compound & case & functional & distance between the central Hf and the leaving O [Å] & Hf-F bond length (entering group) [Å] & angle between the newly formed bond and the leaving-group bond [degrees] \\
\hline
the first intermediate in the aqueous cleavage of the Hf-O bond of Hf(OSiH3)2(OH)-OSiH3 (a cluster model of a silicate of Hf) by HF & 3 further explicit waters, etchant at 1 mol/L, a path on which the metal first binds the new group; at this point: with the bond whole and a new group other than water on the metal & B3LYP-D4/C-PCM & 2.075 & 2.014 & 163 \\